compound; space group; case; functional; result
SSe₇V₂W₂; P3m1; on the lattice of W2Mo2SSe7; r2SCAN+rVV10; "average nearest-neighbour interatomic distance 2.487 Å; average V-site bond length (6 nearest neighbors) 2.456 Å"
Ca2C; Fm-3m; -; HSE06; computed band gap 0.83 eV